Calculated properties

At the HSE06-D3(BJ)//r²SCAN+rVV10 level, the reaction O-Zr(MeCp)2(OMe)* + NH3 → O-Zr(MeCp)2(NH2)* + MeOH (co-reactant's ligand exchange; following O-H* + Zr(MeCp)2Me(OMe) → O-Zr(MeCp)2(OMe)* + CH4; the grafted Zr is bonded to one O of the surface) on OH-terminated α-cristobalite SiO2(101) with 4.9 OH nm⁻² as single silanols (slab area 1.63 nm² per cell) (remark: r2SCAN+rVV10 missed its lab check on barriers) shows a reaction barrier with respect to the adsorbed initial state of 0.68 eV, a ΔE‡ relative to separated reactants of 0.16 eV, a reverse barrier from an intermediate of 0.52 eV and an overall barrier height including desorption, max(Ej − Ei) over all states i and later states j of 1.24 eV.

According to PBEsol, N substituting for O at the (-111) twin boundary in monoclinic HfO2 (charge -1, one solute atom per 1.32 nm²) (remark: not checked against measurements; no finite-size charge correction; the two grains differ in potential) has an E_seg at the most stable segregation site, relative to a substitutional site in bulk HfO2 (negative if bound) of -0.11 eV.